Simulation summary

DD-RSH-CAM predicts that a Li-on-Ca substitution in Ca$_6$HfO$_8$ (space group Fm$\bar{3}$m, No. 225) (remark: further charges may be stable) has an ε(0/1+) − E$_v$ of 1.67 eV, an E$_c$ − ε(0/1+) of 6.11 eV, an ε(1−/0) − E$_v$ of 2.12 eV and an E$_c$ − ε(1−/0) of 5.65 eV.
DD-RSH-CAM predicts that S vacancy in Sc4SeS5 (space group C2/m) (site 4i at 0.34 0 0.67) (remark: further charges may be stable) has an ε(1+/2+) − E$_v$ of 1.21 eV, an E$_c$ − ε(1+/2+) of 0.07 eV, an ε(0/1+) − E$_v$ of 1.26 eV and an E$_c$ − ε(0/1+) of 0.02 eV.
DD-RSH-CAM gives a native Al interstitial in GaAl$_3$O$_6$ (space group R$\bar{3}$, No. 148) an ε(1+/3+) − E$_v$ of 6.69 eV and an E$_c$ − ε(1+/3+) of 2.02 eV.
r2SCAN+rVV10 with HSE06 band edges gives a H interstitial in YMgAlSe$_4$ (space group Imma, No. 74) an ε(1−/1+) − E$_v$ of 1.26 eV and an E$_c$ − ε(1−/1+) of 0.14 eV.
HSE06 gives a complex of a B-on-Si substitution and a B-on-Si substitution in beta-Si$_3$N$_4$ (remark: the host may rearrange around B_Si–B_Si(0)) an ε(1−/0) − E$_v$ of 1.61 eV and an E$_c$ − ε(1−/0) of 4.17 eV.
HSE06 gives a complex of a F-on-O substitution and a N-on-O substitution in monoclinic HfO$_2$ (remark: at or just beyond a band edge in HSE06) an ε(2−/1−) − E$_v$ of 5.81 eV and an E$_c$ − ε(2−/1−) of -0.12 eV.
r2SCAN with HSE06 band edges predicts that a native Ba interstitial in BaGaF$_5$ (space group P2$_1$2$_1$2$_1$, No. 19) (remark: further charges may be stable) has an ε(0/2+) − E$_v$ of 6.67 eV and an E$_c$ − ε(0/2+) of 1.87 eV.
r2SCAN+rVV10 with HSE06 band edges gives a Sn-on-Bi substitution in SrBi$_2$O$_4$ (space group C2/m, No. 12) (Wyck. 4i, x/a = 0.42, y/b = 0, z/c = 0.73) an ε(1−/1+) − E$_v$ of 2.08 eV and an E$_c$ − ε(1−/1+) of 1.65 eV.
r2SCAN+rVV10 with HSE06 band edges gives a Si vacancy defect in Sr$_2$Si$_2$Se$_5$ (space group P2$_1$/c, No. 14) (Wyckoff 4e, x = 0.49, y = 0.02, z = 0.69) (remark: further charges may be stable) an ε(3−/2−) − E$_v$ of 2.20 eV, an E$_c$ − ε(3−/2−) of 0.65 eV, an ε(4−/3−) − E$_v$ of 2.31 eV and an E$_c$ − ε(4−/3−) of 0.53 eV.
r2SCAN+rVV10 with HSE06 band edges gives an Al-on-Mg substitution in BaCaMgSbP (space group Cmc2$_1$, No. 36) an ε(0/1+) − E$_v$ of 1.28 eV and an E$_c$ − ε(0/1+) of 0.02 eV.
r2SCAN with HSE06 band edges predicts that a Mg-on-In substitution in Sc$_4$In$_2$O$_9$ (space group P$\bar{3}$c1, No. 165) (remark: further charges may be stable) has an ε(1−/0) − E$_v$ of 0.96 eV and an E$_c$ − ε(1−/0) of 4.47 eV.
r2SCAN+rVV10 with HSE06 band edges gives an In-on-Cd substitution in HgCdTe$_2$ (space group Pmn2$_1$, No. 31) an ε(0/1+) − E$_v$ of 0.71 eV and an E$_c$ − ε(0/1+) of 0.00 eV.
r2SCAN with HSE06 band edges predicts that a Hf vacancy defect in Hf$_2$(CN$_2$)N$_2$ (space group P$\bar{3}$m1, No. 164) has an ε(4−/3−) − E$_v$ of 1.71 eV and an E$_c$ − ε(4−/3−) of 1.83 eV.
HSE06 gives a native S interstitial in Ag$_3$VSe$_3$S (space group R3m, No. 160) (remark: further charges may be stable) an ε(1−/0) − E$_v$ of 0.57 eV and an E$_c$ − ε(1−/0) of 0.98 eV.
r2SCAN with HSE06 band edges gives As on Si's site in Bi2SiO5 (space group Cmc21) an ε(1−/1+) − E$_v$ of 2.43 eV and an E$_c$ − ε(1−/1+) of 1.59 eV.
r2SCAN with HSE06 band edges predicts that F vacancy in NaAgZnF4 (space group Imma) (site 8i at 0.23 0.25 0.04) has an ε(1−/1+) − E$_v$ of 2.84 eV and an E$_c$ − ε(1−/1+) of 0.93 eV.